Calculated properties

crystal & space group & system & method & remark & lattice thermal conductivity at 300 K with defect scattering from the mass difference only [W/m·K] \\
\hline
3C-SiC & F-43m & point defect B_{C}, charge -1, no free-carrier scattering, 1e20 defects/cm³ & r²SCAN + T-matrix and Boltzmann transport & this method missed its lab check on dopants that give free carriers; the change in the bonds probably reaches beyond the atoms calculated & 504 \\